Calculated properties

With r²SCAN+U+rVV10, we obtain for manganese technetium chloride (MnTcCl$_5$) (C2/m, #12) a magnetic moment per atom of 0.0 μB/atom.